Computed values

the reaction CH2CCH2* → CH2CCH* + H* on Ru(10-11) / optB88-vdW//rev-vdW-DF2 (remark: not checked against measurements) / ΔE_r (each adsorbed species calculated separately) -0.47 eV
AlBr2(ads) → AlBr(ads) + Br(ads) on the Mo(111) surface / rev-vdW-DF2 (remark: this method puts whole depositions too far uphill) / ΔE_r (each adsorbed species calculated separately) -0.46 eV